Formula; Space group; Case; Functional; Remark; Result
(001)Si/SiO2 structure; -; "Si atom (bonded to 3 O at 1.63 to 1.66 Å and 1 Si at 2.42 Å; 1.4 Å from the defect's centre; 2.5 Å into the amorphous SiO2 from the interface) at an O vacancy (charge 0; 3.1 Å into the amorphous SiO2 from the interface) in a stack"; HSE06; one small model of the interface; Si IAO charge (ground state) 1.38 e
dried a-SiO2 slab with a free OH coverage of 1.4 nm⁻² and strained Si exposed at the surface; -; "C atom (in C2H5; bonded to 2 H and C, and to Si of the surface) of reacted GaEt3 (split into C4H10Ga (on O) and C2H5 (on Si)), surface coverage 0.69 nm⁻²"; r2SCAN ΔSCF on r2SCAN+rVV10 geometries; "not checked against measurements; one small patch, and a learned potential made the glass; the surface is metastable, as it has a lower form; other products may be lower"; "core-level C 1s binding-energy shift (relative to C bonded to 2 H, C and Ga in gaseous GaEt3) 0.84 eV; initial-state part of the C 1s shift (relative to C bonded to 2 H, C and Ga in gaseous GaEt3) 1.14 eV; final-state (screening) part of the C 1s shift (relative to C bonded to 2 H, C and Ga in gaseous GaEt3) -0.30 eV"
Cl2 adsorbed on Ge(100)-(2×1), with one Cl on each dimer atom; -; coverage 0.78 per nm², reacted: split into 2 × Cl (on Ge), 1 Cl-Cl bond opened; rev-vdW-DF2//r2SCAN+rVV10; "not checked against measurements; other products may be lower"; reactive adsorption energy relative to the gas-phase molecule (negative = exothermic) -1.52 eV
the gas-phase reaction InMe2(OtBu) → InMe2 + OtBu; -; -; r2SCAN-D4//PBE0-D3(BJ); not checked against measurements; BDE at 298 K 316.8 kJ/mol
the reaction RuCl2(CO)3* + AlCl3* → RuCl(CO)3* + AlCl4* on Al-terminated RuAl(100); -; -; harmonic transition-state theory on RPBE//rev-vdW-DF2; only an estimate, as no saddle converged; "common logarithm of the rate constant of the forward reaction in s⁻¹ per site, at 200 °C and unit coverages 6.7; common logarithm of the rate constant of the forward reaction in s⁻¹ per site, at 300 °C and unit coverages 7.7; common logarithm of the rate constant of the forward reaction in s⁻¹ per site, at 400 °C and unit coverages 8.3; base-10 logarithm of the per-site reverse rate constant in s⁻¹ at 300 °C and unit coverages 5.8"
Pca2₁ HfO2 with 3.12% La on cation sites and 1.56% F on anion sites; -; stress-free, one Hf31LaO63F SQS, monodomain, 1 = long axis, 3 = polarization direction with fluorite as the nonpolar reference; HSE06; not checked against measurements; "piezoelectric strain coefficient d33 -1.8 pm/V; piezoelectric strain coefficient d31 -4.1 pm/V; piezoelectric strain coefficient d32 -1.3 pm/V; piezoelectric strain coefficient d15 -3.4 pm/V; piezoelectric strain coefficient d24 5.6 pm/V; piezoelectric strain coefficient d33,f of a laterally clamped film, along c -3.34 pm/V"
monoclinic HfO2; P21/c; Si on Hf's site, charge 0, C1 symmetry, atom: the defect's Si, with 4 O as neighbours; r²SCAN; -; "maximum eigenvalue of the atom's 3×3 on-site Hessian block (all other atoms frozen) 39.4 eV/Å²; on-site IFC (intermediate axis, other atoms fixed) 35.7 eV/Å²; on-site force constant along the softest direction (all other atoms fixed) 25.5 eV/Å²"
gas-phase dissociative ionization e⁻ + V(NMe2)4 → V(NMe2)3 + NMe2⁺ + 2 e⁻; -; -; ωB97M-V//ωB97X-D3(BJ); "not checked against measurements; a ground state's spin is unsure; the ion is taken intact, though it has a lower isomer"; thermodynamic energy threshold E_thr at 0 K 11.71 eV
decomposition step of surface-bound cyclic C(CCH2)CHCH(O)CHCHCH to cyclic C(CCH)CHCH(O)CHCHCH plus adsorbed H on Mo(111); -; -; r2SCAN+rVV10//rev-vdW-DF2; not checked against measurements; reaction energy relative to isolated adsorbed species, without coadsorbate interactions -0.40 eV
amorphous In-Ga mixed oxide with a molar In-to-Ga ratio of 2:1; -; "Ga atom (bonded to 4 O; 3.62 Å from the defect) at an O vacancy (charge 0; the missing O was bonded to 1 In and 2 Ga; nearest metals In at 1.7 Å, Ga at 1.8 Å, Ga at 2.5 Å, Ga at 3.3 Å and In at 3.4 Å)"; r²SCAN; "such values missed their lab check; a learned potential made the glass; includes a lasting rearrangement of the glass"; "quadrupole interaction constant C_Q of the ⁷¹Ga nucleus 18.4 MHz; electric field gradient asymmetry parameter 0.32"
vitreous SrTiO3; -; reaction Sr-O + H2O → Sr-OH + H-O of one molecule with one Sr-O bond, at one 2.41 Å bond picked for a low product, with the attacked Sr bonded to 7 O, and the leaving O to 1 Ti and 3 Sr at angles of 98°, 112° and 116° to the bond; r2SCAN+rVV10; "this method missed its lab check on reaction energies; a learned potential made the glass; other bonds change too; the search is unsure in glasses with a metal; the attacked bond doesn't fully break"; "ΔrG at 25 °C and gas partial pressures of 1 bar each -0.63 eV; ΔrG at 400 °C and gas partial pressures of 1 bar each -0.03 eV; ΔrG at 900 °C and gas partial pressures of 1 bar each 0.74 eV"
a 4-atom Ta cluster on bare GaN(10-10); -; unreacted with the surface; rev-vdW-DF2; "the same calculation in r2SCAN+rVV10 missed its lab check; rests on an intact structure that is metastable against reacting with the surface; the flat form isn't level"; energy of the heaped or upright form less the flat-lying form 1.82 eV
gas-phase electron-impact dissociative ionization TiOI2 + e⁻ → I⁺ + TiOI + 2e⁻; -; -; ωB97M-V//ωB97X-D3(BJ); "not checked against measurements; unsure, as CCSD(T) disagrees; includes a large, rough spin-orbit shift"; thermodynamic energy threshold E_thr at 0 K 13.04 eV
TiO2 (rutile); -; (111) film strained 25% of the way to the lattice of RuO2, space group Imma, the ideal rutile cell's axes a ≤ b; PBEsol; "the same calculation in r2SCAN+rVV10 missed its lab check; r2SCAN+rVV10 missed a lab check of how strain shifts anatase's soft mode; undoped rutile TiO2 comes out much too soft"; "soft phonon frequency for polarization along a 86 cm⁻¹; frequency of the b-polarised soft phonon 86 cm⁻¹; soft-mode frequency along the c axis 68 cm⁻¹; soft-mode fraction of the ionic dielectric tensor component ε_ion,aa 0.18; soft-mode fraction of the ionic dielectric constant along b 0.18; c-axis soft-mode contribution normalized to the c-axis ionic dielectric constant 0.51"
gas-phase reaction cyclo[CH(CH3)CH2CH2CH2CH2CH2] → cyclo[C(CH3)CH2CH2CH2CH2CH2] + H; -; -; ωB97M-V//PBE0-D3(BJ); not checked against measurements; ΔrH(298 K) 403.9 kJ/mol
amorphous Si3N4 film surface with NH2 and NH site densities of 4.3 and 4.3 nm⁻², respectively; -; "reaction [C2H2O2]H* + RuO4 → [C2H2O2]ORuO2(OH)* at a full inhibitor layer of acetic acid (bound by AcOH + NH2* → C2H3O2* + NH3; 4.3 per nm²), less one molecule per cell,, simulation cell cross-section 1.16 nm²"; r2SCAN+rVV10; "one patch of a glass that a learned potential made; the slab has a lower form"; "Bader charge on the reacting C atom in the transition state -0.10 e; Bader charge on the reacting H atom in the transition state 0.47 e"